Calculated properties

Crystal & Symmetry & Method & ΔEf [eV per atom] \\
\hline
BaCaMg4As4 & Cmmm, orthorhombic & r²SCAN & -1.01 \\
Ti4Pt2Si3Ge & Amm2, orthorhombic & HSE06 & -0.93 \\